First-principles data

Br incorporated on the F sublattice (Br_F) in orthorhombic yttrium(III) fluoride in Pnma (site 4c, coordination 3 Y + 8 F, d_mean = 2.63 Å) was studied in DD-RSH-CAM (remark: a charge may not be stable; the host's gap may be too wide), where its E(+2/+1) - E_VBM equals 4.68 eV, its E_CBM - E(+2/+1) equals 8.84 eV, its E(+1/0) - E_VBM equals 4.76 eV and its E_CBM - E(+1/0) equals 8.76 eV. Within DD-r2SCAN, a Ga–Y defect pair (Ga_Hf–Y_Zr) in hafnium zirconate in Pc (ordered alloy, lowest-energy configuration for each charge state) (remark: the pair may not be bound; its two charges lie on unlike sites or axes; not checked against measurements) is found to have an E(0/−2) - E_VBM of 1.65 eV, a pressure coefficient of the (0/-2) transition level relative to the valence band maximum of -6 meV/GPa and a pressure coefficient of the depth of the (0/-2) charge transition level below the conduction band edge of 19 meV/GPa.